Computed values

[GGA-PBEsol] Co (space group P6_3/mmc), [0001]-oriented step edge on the (10-10) face, unreconstructed, terrace ending in a close pair of planes, one layer high, from the vicinal (4-1-30) surface with terraces 8.6 Å wide, second lowest-energy edge termination in PBEsol, whose least coordinated atom is Co with 5 neighbours, mean over the Co atoms with 9 neighbours within 2.92 Å: displacement Δz from the ideal bulk site along the outward normal of the vicinal surface = -0.01 Å, mean bond strain with respect to the bulk crystal = -0.9 %, ε_d − E_F (occupied states only) = -2.07 eV, on-site magnetic moment m = 1.68 μB
[ωB97M-V//ωB97X-D3(BJ)] gas-phase dissociative ionization e⁻ + Ga(NH2)(NHtBu)2 → Ga(NH2)(NHtBu)⁺ + NHtBu + 2 e⁻ (remark: not checked against measurements): thermochemical reaction threshold ΔE(0 K) = 9.68 eV
[r2SCAN+rVV10//rev-vdW-DF2] SiH4* → SiH3* + H* on the Si-terminated CoSi2(111) surface with 6.3 CH2CHCH2/nm² preadsorbed, 1.12 nm² cell (remark: not checked against measurements; the surface itself rearranges; the layer rearranges into a higher form than its reference, and a lower one may exist; the search may have missed a lower arrangement of the layer): ΔE_r (each adsorbed species calculated separately) = 0.27 eV
[r2SCAN+rVV10//rev-vdW-DF2] RuCl4* on CsCl-structured RuSi(110), Ru/Si-terminated, precovered with 4.1 I nm⁻², 0.97 nm² cell (remark: the same calculation in rev-vdW-DF2 missed its lab check on clean surfaces; the layer rearranges into a higher form than its reference, and a lower one may exist; an adsorbed state may be short-lived; may be bound too weakly, as this method favours another spin): adsorption energy E_ads (negative = bound) = -2.97 eV, change in E_ads with respect to the pristine surface (positive = less strongly bound) = 1.64 eV
[HSE06 ΔSCF on r2SCAN+rVV10 geometries] hydroxylated wurtzite ZnO(0001) (5.6 bridging OH/nm²), C atom (in C10H14InO4; bonded to 3 H and C; one of 4 alike) of the adsorbed product of the step O-H* + In(acac)3 → O-In(acac)2* + Hacac, coverage 0.92 per nm² (remark: not checked against measurements; the slab has an unscreened polarization field; the product may have lower forms): core-level C 1s binding-energy shift (relative to C bonded to 3 H and C in gaseous In(acac)3) = -1.32 eV
[r2SCAN+rVV10] nonpolar orthorhombic Pbcn polymorph of HfO2 at cation fractions of 3.12% Ca and 6.25% Ta, stress-free, one quasi-random Hf29Ta2CaO64 cell: mean Ta charge state from Bader partitioning, positive for electron loss = 3.05 e, mean Hf charge state from Bader partitioning, positive for electron loss = 2.74 e, mean Ca charge state from Bader partitioning, positive for electron loss = 1.59 e, mean O charge state from Bader partitioning, positive for electron loss = -1.36 e
[LAK on r2SCAN geometries] amorphous Ga-Zn oxide (Ga:Zn = 1:5), Zn atom (bonded to 4 O at 1.95 to 2.05 Å), defect-free, quenched sample 4 (remark: such values missed their lab check; a learned potential made the glass): C_Q(⁶⁷Zn) = -15.7 MHz
[PBE0-D3(BJ)/SMD//B3LYP-D4] Si–H bond of the SiGe model cluster SiH2(GeH3)–H oxidized by aqueous H2O2 in the presence of F⁻, 3 further explicit waters, etchant at 1 mol/L, its parts already together, multistep oxidation (remark: this method missed its lab check; the change with temperature is unreliable): log10 k (Eyring, per bond, k in s⁻¹, 80 °C, 1 M preassociated etchant) = -4.8
[r2SCAN on HSE06 geometries] α-Ge, Si(Ge)–N(Ge) pair, at the measured lattice, charge 0, spin 1/2, about Cs symmetry, nucleus: Ge with 4 Ge at 2.45 Å, 6.17 Å from the atom with the most spin, mean of 2 alike: atomic spin population (Voronoi partitioning) = 0.020 electrons
[GGA-PBEsol] α-cristobalite SiO2(101) surface with 4.9 single silanol groups per nm², band of the O-H stretch of weakly hydrogen-bonded OH bonded to Si (the lower in wavenumber of 2 such; one mode per cell) at the reacting site after the step O-Ru(C5H5)* + HCOOH → O-Ru(O2CH)* + CpH (earlier: RuCp2 binds at O-H and loses Cp as CpH), 1.6 nm² cell (remark: such values missed their lab check in r2SCAN+rVV10; the product may have lower forms): harmonic frequency = 3477 1/cm
[optB88-vdW//rev-vdW-DF2] reaction Sc(MeCp)3* → Sc(MeCp)2* + (MeCp)* on Al/Sc-terminated Al3Sc(111) precovered with 2.5 CH3CH(CH2)CH3 per nm², 2.03 nm² cell (remark: the same calculation in rev-vdW-DF2 missed its lab check on clean surfaces' barriers; the barrier may be too high, as the path starts above the reactants' lowest state; only an estimate, as no saddle converged): activation energy from the adsorbed reactant = 1.35 eV
[HSE06 ΔSCF] amorphous SiO2 on amorphous InGaZnO4 (model 2), Zn atom (bonded to 4 O at 1.86 to 2.21 Å; 2.7 Å from the defect's centre; 1.2 Å into the amorphous InGaZnO4 from the interface) at an O vacancy with added N (charge +5; 2.8 Å into the amorphous InGaZnO4 from the interface) in a stack (remark: atoms' shifts narrowly missed their lab check; one small model of the interface; includes a wider rearrangement of the stack; an unsure alignment; atoms move off their sites; the defect has rebonded away from its first site): XPS binding-energy shift of Zn 2p from the same atom's defect-free value = 1.48 eV